{"formula": "SrMgCdAs2O8", "sg": "R3", "xc": "WC", "remark": "doubtful: it includes the strain energy of another functional's geometry", "alloy formation enthalpy from the R3̄ parent compounds SrMg₂As₂O₈ and SrCd₂As₂O₈ [meV per atom]": 17.89}